r²SCAN+D3(BJ) predicts that carbon dioxide phase III (pressure: 6 GPa) has a reciprocal of the direction-averaged inverse hole effective mass of 2.050 m₀.

r²SCAN+D3(BJ) gives triclinic C₁₈H₁₆Cl₂N₄O₂S₂ in P1̄ a reciprocal of the direction-averaged inverse hole effective mass of 7.728 m₀.

GFN1-xTB (tight binding) gives brookite titanium(IV) oxide a reciprocal of the direction-averaged inverse hole effective mass of 3.009 m₀. When TiO2 (anatase, I41/amd) is measured, the hole mass is 0.8 m_e (298 K).

r²SCAN+D4 gives monoclinic C₆H₄ClNO in P2₁ (+1% (100) biaxial strain) a reciprocal of the direction-averaged inverse hole effective mass of 3.489 m₀, an E_strain of 0.126 meV per atom and an average in-plane stress (σ_xx + σ_yy)/2 (tensile > 0) of 0.175 GPa.

DFT (PBEsol) predicts that cubic BiCoTi in F4̄3m has a reciprocal of the direction-averaged inverse hole effective mass of 0.667 m₀, a modulus of rigidity (Hill average) of 59.85 GPa, an aggregate Young's modulus Y (VRH) of 156.8 GPa, a c11 of 247.1 GPa and a c12 of 83.27 GPa.

DFT (r2SCAN) predicts that thortveitite-type indium digermanate in C2/m has a reciprocal of the direction-averaged inverse hole effective mass of 1.366 m₀.

TASK gives tetragonal Cs₂IN₃ in P4/mbm (remark: doubtful) a reciprocal of the direction-averaged inverse hole effective mass of 5.489 m₀.

r²SCAN+D3(BJ) predicts that hexagonal MgO₃Pt in P6₃22 (remark: doubtful) has a reciprocal of the direction-averaged inverse hole effective mass of 2.710 m₀.

mBEEF predicts that tetragonal Ba₂O₅Sc₂ in P4/mmm has a reciprocal of the direction-averaged inverse hole effective mass of 1.276 m₀.

DFT (PBEsol) predicts that tetragonal ClHTl₂ in P4/mmm (remark: doubtful: the gap is so narrow that the bands may be inverted) has a reciprocal of the direction-averaged inverse hole effective mass of 0.286 m₀.

DFT (LDA) gives tetragonal CdLiRbSe₂ in I4̄m2 a reciprocal of the direction-averaged inverse hole effective mass of 0.421 m₀, a modulus of rigidity (Hill average) of 14.49 GPa, an aggregate Young's modulus Y (VRH) of 37.08 GPa, a c11 of 62.03 GPa and a c12 of 10.51 GPa.

DFT (r2SCAN) gives La4Ti3O12 in R-3 (-0.8% biaxial strain in the (0001) plane) (remark: doubtful) a reciprocal of the direction-averaged inverse hole effective mass of 1.485 m₀.